Computed values

We ran r2SCAN on the (30-2) surface of monoclinic NbO(PO4) (P21/c) and found that its surface energy per unit area is 1.1 J m⁻².